Within r2SCAN meta-GGA, boron interstitial at the coincident-site interface joining RuAl(110) to the N-terminated TiN(111) face (area per solute 1.64 nm², supercell with 13:21 surface cells, rotation angle 11.3°, in-plane strains in TiN of 1.7% and -1.2%) (remark: not checked against measurements; an idealized interface, with no sites tried inside the TiN; the host has moments that may be an artifact) is found to have a free-surface segregation energy from an interstitial site in bulk RuAl (negative if bound) (solute on the RuAl fracture surface) of -1.10 eV. interstitial N at the metastable form of the coincidence interface of RuAl(110) with O-terminated α-quartz SiO2(0001) (one solute atom per 1.26 nm², matched at 10:6 surface cells, rotated by 0°, SiO2 strained by 1.1% and -1%) was studied in r2SCAN meta-GGA (remark: not checked against measurements; an idealized interface, with no sites tried inside the SiO2; the partner has distorted; the clean interface may be only metastable; may not be fully relaxed; the host has moments that may be an artifact; the interface was relaxed in a higher electronic state; the conductor would break within itself first; the fracture surfaces are metastable; the bare oxygen-rich face may have a lower form), where its free-surface segregation energy from an interstitial site in bulk RuAl (negative if bound) (solute on the RuAl fracture surface) equals -1.46 eV.